compound	space group	case	functional	remark	result	measured
Sc2Ge2Te5	P-3m1, No. 164	(0001)-plane biaxial strain: -2%	LDA	doubtful: the gap is so narrow that the bands may be inverted	hole mass (harmonic mean over directions) 0.534 m_e	-
Ca2ScNbO6	P4/mmm, No. 123	keeping the Sr2ScNbO6 lattice	PBEsol	doubtful	hole mass (harmonic mean over directions) 1.357 m_e	-
beta-Si3N4	P63/m, No. 176	at p = 10 GPa	PBEsol	-	hole mass (harmonic mean over directions) 0.983 m_e	-
ordered W0.5Mo0.5STe	Cm, No. 8	(100)-plane biaxial strain: +0.75%	rev-vdW-DF2	-	hole mass (harmonic mean over directions) 1.295 m_e; energy relative to the unstrained cell 1.217 meV/atom; mean in-plane stress, positive in tension 1.309 GPa	-
Sn3SO6	Cmcm, No. 63	at p = 2 GPa	PBE	doubtful	hole mass (harmonic mean over directions) 4.348 m_e	-
ordered GeS0.5Te0.5	Cm, No. 8	-1.2% [100] uniaxial strain	PBE	doubtful	hole mass (harmonic mean over directions) 0.207 m_e	-
HfZnO3	R32, No. 155	+2.25% axial strain along [0001] at fixed cross-section	PBE+U	-	hole mass (harmonic mean over directions) 2.019 m_e	-
GaS	P63mc	-	PBE+D3(BJ)	-	hole mass (harmonic mean over directions) 0.388 m_e	-
scheelite-type AgTcO4	-	+3% [001] uniaxial strain	r2SCAN+SOC	doubtful	hole mass (harmonic mean over directions) 2.335 m_e	-
CrMo3O12	Pm, No. 6	-	PBE	-	hole mass (harmonic mean over directions) 1.838 m_e	-
ordered ZnSn0.5Ge0.5O3	R3, No. 146	+3% axial strain along [0001] at fixed cross-section	PBEsol	-	hole mass (harmonic mean over directions) 2.149 m_e; energy relative to the unstrained cell 7.598 meV/atom; uniaxial stress, positive in tension 8.060 GPa	-
ordered Hf0.75Zr0.25O2	P-4m2, No. 115	-	WC	doubtful	hole mass (harmonic mean over directions) 1.238 m_e	-
Zn2HfGeO6	R3, No. 146	-	PBE	-	hole mass (harmonic mean over directions) 3.503 m_e; shear modulus (Hill average) 90.44 GPa; Young's modulus (Hill average) 233.5 GPa; elastic constant C11 342.7 GPa; elastic constant C12 145.9 GPa	-
Cs4TlF5	C2/m	-	rev-vdW-DF2	-	hole mass (harmonic mean over directions) 7.227 m_e	-
B4N3P	P-6m2	-	PBE+D3(BJ)	doubtful: the gap is so narrow that the bands may be inverted	hole mass (harmonic mean over directions) 0.062 m_e	-
SnO	-	two-dimensional crystal	PBEsol	-	hole mass (harmonic mean over directions) 0.890 m_e	-
ordered ScIn0.5Ga0.5O3	R3, No. 146	-3% axial strain along [0001] at fixed cross-section	PBEsol	-	hole mass (harmonic mean over directions) 1.439 m_e; energy relative to the unstrained cell 8.948 meV/atom; uniaxial stress, positive in tension -7.865 GPa	-
Sc4InN5	R-3m	-	PBEsol	-	hole mass (harmonic mean over directions) 0.382 m_e	-
CdZnW2O8	P2	-3% uniaxial strain along [010]	LDA	doubtful	hole mass (harmonic mean over directions) 1.053 m_e	-
ordered Cd0.25Mg0.75O	P3m1, No. 156	[0001]–[11-20] shear strain: +5.4%	PBEsol+D3	-	hole mass (harmonic mean over directions) 1.114 m_e	-
Bi5SbTe9	-	sheet, -1% biaxial strain in its plane	PBEsol+D3(BJ)	-	hole mass (harmonic mean over directions) 0.848 m_e	-
wurtzite AlSb	P63mc, No. 186	(0001)-plane biaxial strain: +1.5%	MS2	-	hole mass (harmonic mean over directions) 0.237 m_e; energy relative to the unstrained cell 5.156 meV/atom; mean in-plane stress, positive in tension 1.854 GPa	unstrained AlSb (zincblende, F-43m): hole mass = 0.4 m_e (300 K)
SrZrO3	Cm, No. 8	keeping the CaZrO3 lattice	GLLB-SC	-	hole mass (harmonic mean over directions) 4.074 m_e	-
ScYAlN3	Imm2, No. 44	-	PBEsol	-	hole mass (harmonic mean over directions) 0.412 m_e	-
LaSnAlTiO6	F-43m, No. 216	-1.2% [001] uniaxial strain	PBE	doubtful	hole mass (harmonic mean over directions) 0.625 m_e	-
ordered Mg0.375Cd0.5Hg0.125Se	Pm, No. 6	(010)-plane biaxial strain: -2%	LDA	-	hole mass (harmonic mean over directions) 0.261 m_e; energy relative to the unstrained cell 4.614 meV/atom; mean in-plane stress, positive in tension -1.272 GPa	-
ordered MoS1.5Se0.5	P3m1, No. 156	-	PBEsol	-	hole mass (harmonic mean over directions) 0.784 m_e	-
Ga2AlAs3	Imm2	-	GLLB-SC	-	hole mass (harmonic mean over directions) 0.174 m_e	-
ScCu4In3O8	C2/m	-	PBE	doubtful	hole mass (harmonic mean over directions) 3.736 m_e	-
ordered Ba0.5Sr0.5TiO3	R3m, No. 160	(0001)-plane biaxial strain: -1%	PBEsol	doubtful	hole mass (harmonic mean over directions) 1.121 m_e	-
GeSi2	I-4m2	+2% uniaxial strain along [001]	PBE	-	hole mass (harmonic mean over directions) 0.159 m_e	-
RuGa3	P42/mnm, No. 136	-	LDA	-	hole mass (harmonic mean over directions) 0.268 m_e	-